Simulation summary

a-InGaZnO4 cooled at a rate of 3 × 10¹² K/s, O atom (bonded to 2 In and 2 Zn; 3.47 Å from the defect) at an O vacancy (charge +2; the missing O was bonded to 2 Ga and 1 Zn; nearest metals Ga at 1.9 Å, Zn at 1.9 Å, Ga at 2.0 Å, Zn at 3.2 Å and Zn at 3.3 Å) by DFT (r2SCAN) (remark: not checked against measurements; a learned potential made the glass; without the cell's charged background, about 0.2 eV higher per unit of positive charge; with the core hole its sign may differ) → initial-state chemical shift of the O 1s binding energy from its mean in the defect-free film 0.33 eV, initial-state chemical shift of the O 1s XPS binding energy from the same atom's defect-free value 0.12 eV